DFT results

[rev-vdW-DF2//r²SCAN+rVV10] (0001) surface of ruthenium with all fcc hollow sites occupied by hydrogen atoms, (dimethylamino)trimethylsilane adsorbed, 1.01 nm² supercell (remark: not checked against measurements): molecular ΔE_ads (negative for binding) = -0.61 eV
[r2SCAN] substitutional H on an O site (H_O) in amorphous InGaZnO4 quenched at 270 K/ps (remark: a learned potential made the glass; not checked against measurements; in r2SCAN it would probably ionise first at some sites): inter-site standard deviation of the lowest single-step barrier, metal-bound H to hydroxyl, charge +1 = 0.25 eV, lowest single-hop barrier, standard deviation over sites (q = +1, H moves among the metals) = 0.58 eV
[HSE06-D3(BJ)//r²SCAN+rVV10] amorphous HfO2 with 6.7 OH per nm², reaction O-H* + Ru(EtCp)2 → O-Ru(EtCp)* + EtCpH (Ru(EtCp)2 = bis(ethylcyclopentadienyl)ruthenium), 1.19 nm² cell (remark: not checked against measurements; one patch of a glass that a learned potential made): reaction energy before product desorption, relative to the separated reactants = 0.00 eV, overall reaction energy, separated reactants to separated products = 1.24 eV, net reaction energy with reactants and products at infinite separation and the surface annealed = 1.15 eV, reaction energy for desorption of the gaseous product = 1.23 eV
[PBEsol] amorphous SiO2 surface carrying 4.1 × 10¹⁴ OH/cm², band of the Si-O stretch of OH bonded to Si (mixed with the motion of the slab's own bonds; the higher in wavenumber of 2 such; one mode per cell) at the reacting site before the step O-H* + Si(nPr)Cl3 → O-Si(nPr)Cl2* + HCl, cell area 1.5 nm² (remark: not checked against measurements; one small patch, and a learned potential made the glass; rough, from few k-points): infrared band strength per cell, summed over the two in-plane axes = 29 km/mol
[r²SCAN+rVV10] (100) silicon with a 2×1 dimer reconstruction and every dimer atom singly H-terminated, etch step (*O)2(*SiH)SiF + HF(g) + H2O(g) → (*O)(*SiH)SiF2 + *OH + H2O(g) (HF breaking the Si-O back bond, with H2O as the proton's relay; O inserted in two of its back bonds), 1.18 nm² surface cell (remark: its k-points omit Γ, so the gap may be too wide): calculated initial thin-slab band gap including surface states = 1.78 eV, calculated band gap Eg of the thin slab after reaction (surface states included, any gas-phase product removed) = 1.85 eV
[LC-ωPBE-D3(BJ)/SMD//B3LYP-D4] aqueous cleavage of the Si-O bond of Si(C2H5)(OH)2-OSiH3 (a cluster model of a low-k film or a silane's monolayer) by acid hydrolysis with H3O⁺, explicit solvation by 3 further H2O, 1 mol dm⁻³ etchant, by an associative mechanism (remark: this method missed its lab check; probably too high, as the hydronium must stay beside the bond): Gibbs free energy of association of the separated reactants into the reactant complex at 25 °C = 34.8 kJ/mol, Gibbs activation energy ΔG‡ of TS1 measured from the separate reactants (2 H transfers with formation of the Si-O bond, 25 °C) = 92.5 kJ/mol, Gibbs free energy of the intermediate (adduct) relative to the separated reactants at 25 °C = 90.7 kJ/mol, ΔG(TS2, Si–O cleavage + H transfer) vs. separated reactants at 25 °C = 92.2 kJ/mol, Gibbs energy ΔG of the post-reactive complex relative to the reactants at infinite separation (25 °C) = 55.1 kJ/mol
[optB88-vdW//rev-vdW-DF2] CH3CNH/Rh(111) adsorption system (remark: the same calculation in rev-vdW-DF2 missed its lab check): formation energy relative to CH4(g), NH3(g) and H2(g) = 1.28 eV
[PBEsol] ZrO2 in the tetragonal P42/nmc phase with 6.25% titanium substitution on the cation sublattice, coherent with the (111) plane of the polar phase at -2% biaxial strain, in its own most stable orientation, one SQS supercell (Zr30Ti2O64) (remark: not checked against measurements): minimum pseudocubic lattice parameter = 5.053 Å, second-longest pseudocubic lattice parameter = 5.059 Å, length of the longest pseudocubic cell edge = 5.210 Å